First-principles data

With r2SCAN+rVV10, we obtain for HS2IO8 (P21/c) an electron effective mass along b of 1.2 mₑ and a conduction-band effective mass at 16° from [10−1] of 36 mₑ. With r2SCAN meta-GGA, we obtain for Na2NbOF5 (Cm) an electron effective mass along b of 26 mₑ. With r2SCAN+rVV10, we obtain for Sr6TeSe3S2 (C2/m) a m_e* (2° from a*) of 0.43 mₑ and an effective electron mass m*_e (⊥ to that direction) of 0.38 mₑ. Calculations on AgMnHF6 (P1) with r2SCAN+U yield a conduction-band effective mass at 22° from [1−10] of 0.44 mₑ, a conduction-band effective mass at 22° from [011] of 1.8 mₑ and a conduction-band effective mass at 10° from [11−1] of 20 mₑ. Calculations on Na4PdP2S8 (P-1) with r2SCAN meta-GGA yield a m_e* (16° from a*) of 1.5 mₑ, an electron effective mass along a direction 16° from [001] of 4.8 mₑ and an electron effective mass at 3° from the b axis of 28 mₑ. With r2SCAN+rVV10, we obtain for C7H11N3O5 (P21) an electron effective mass along b of 8.8 mₑ and a m_e* (2° from a*) of 40 mₑ. With r2SCAN+U, we obtain for Na2FeAtO6 (P21/c) an electron effective mass along b of 0.59 mₑ, an effective electron mass at 2° to the a direction of 0.65 mₑ and an electron m* at 2° relative to the a–b plane normal of 0.89 mₑ. With r2SCAN meta-GGA, we obtain for RbC6O2Br4 (P212121) an electron m* (∥ c) of 2.1 mₑ and an electron m* (∥ a) of 5.3 mₑ. Calculations on Sb4S5Cl2 (Pnma) with r2SCAN+rVV10 yield an electron effective mass along b of 0.44 mₑ, an electron m* (∥ c) of 0.62 mₑ and an electron m* (∥ a) of 1.1 mₑ. Calculations on C15H13ClNO2PSe (P-1) with r2SCAN+rVV10 yield an effective electron mass at 16° to the a direction of 5.6 mₑ and an effective electron mass at 17° to the b* axis of 8.6 mₑ. With r2SCAN meta-GGA, we obtain for the cesium lithium fluoride CsLiF2 (C2/c) an electron effective mass along b of 0.48 mₑ, a conduction-band effective mass at 10° from [101] of 0.53 mₑ and an effective electron mass at 24° to the a direction of 0.54 mₑ. With r2SCAN meta-GGA, we obtain for the thallium silver plutonium oxide Tl2AgPu3O12 (C2/m) an electron m* at 25° relative to the a–b plane normal of 1.4 mₑ and an electron effective mass along b of 1.6 mₑ. Calculations on the silver bismuth tin sulfide AgBiSnS4 (Imma) with r2SCAN+rVV10 yield an electron effective mass along b of 0.24 mₑ, an electron m* (∥ a) of 0.35 mₑ and an electron m* (∥ c) of 0.41 mₑ. Calculations on the cobalt palladium rhodium oxide Co2PdRhO6 (R3) with r2SCAN+U yield a m_e* (∥ ab) of 2.5 mₑ and an electron m* (∥ c) of 6.9 mₑ. Calculations on BiMg2GaO6 (R3) with r2SCAN meta-GGA yield a m_e* (∥ ab) of 0.40 mₑ and an electron m* (∥ c) of 0.38 mₑ. With r2SCAN meta-GGA, we obtain for Ag2ZnSiO4 (I-4) a m_e* (∥ ab) of 0.33 mₑ and an electron m* (∥ c) of 0.36 mₑ. Calculations on the thallium strontium manganese chloride TlSr2MnCl8 (P2/m) with r2SCAN+U+rVV10 yield a m_e* (7° from a*) of 11 mₑ and an electron effective mass along b of 34 mₑ. Calculations on the strontium dysprosium copper oxide SrDy2CuO5 (Pnma) with r2SCAN meta-GGA yield an electron effective mass along b of 8.0 mₑ and an electron m* (∥ a) of 12 mₑ. With r2SCAN meta-GGA, we obtain for K2HfGe2O7 (C2/c) an electron m* (∥ a) of 0.41 mₑ, an electron effective mass along b of 0.43 mₑ and an effective electron mass along c* of 0.55 mₑ. With r2SCAN+rVV10, we obtain for AlPSe4 (P222) an electron m* (∥ a) of 1.1 mₑ, an electron m* (∥ c) of 2.6 mₑ and an electron effective mass along b of 3.2 mₑ. Calculations on Tl3Er2SbS6 (C2/m) with r2SCAN+rVV10 yield a conduction-band effective mass at 6° from [10−1] of 0.16 mₑ, a conduction-band effective mass along the [101] axis of 0.40 mₑ and an electron effective mass along b of 0.43 mₑ. With r2SCAN+rVV10, we obtain for Cs2MgNp2S6 (C2/m) an electron effective mass along b of 3.4 mₑ and an electron m* (∥ a) of 9.8 mₑ. With r2SCAN+rVV10, we obtain for the silver sulfide Ag2S3 (Fdd2) an electron m* (∥ a) of 0.38 mₑ, an electron effective mass along b of 0.59 mₑ and an electron m* (∥ c) of 2.0 mₑ. With r2SCAN+U+rVV10, we obtain for Ti3SBr4Cl3 (P3) a m_e* (∥ ab) of 11 mₑ. Calculations on the rubidium lithium osmium oxide RbLi6OsO6 (R-3m) with r2SCAN meta-GGA yield a m_e* (∥ ab) of 48 mₑ and an electron m* (∥ c) of 41 mₑ. Calculations on SrTe2F11 (Ibam) with r2SCAN meta-GGA yield an electron effective mass along b of 9.8 mₑ and an electron m* (∥ a) of 19 mₑ. With r2SCAN+rVV10, we obtain for C5H7I3N2 (P-1) an electron effective mass along a direction 2° from [001] of 0.37 mₑ and an effective electron mass at 18° to the a direction of 29 mₑ. Calculations on EuBi(PO4)2 (I-4m2) with r2SCAN meta-GGA yield an electron m* (∥ c) of 15 mₑ. Calculations on the potassium thallium fluoride KTl2F3 (Immm) with r2SCAN meta-GGA yield an electron m* (∥ a) of 0.38 mₑ, an electron effective mass along b of 0.50 mₑ and an electron m* (∥ c) of 1.1 mₑ. Calculations on the strontium cerium sulfide Sr3CeS7 (Imm2) with r2SCAN+rVV10 yield an electron m* (∥ a) of 11 mₑ and an electron m* (∥ c) of 42 mₑ. With r2SCAN+rVV10, we obtain for Rb4ICl3 (I4/mmm) a m_e* (∥ ab) of 0.41 mₑ and an electron m* (∥ c) of 0.42 mₑ. Calculations on Ca6Rh5O15 (R32) with r2SCAN meta-GGA yield a m_e* (∥ ab) of 20 mₑ and an electron m* (∥ c) of 9.8 mₑ.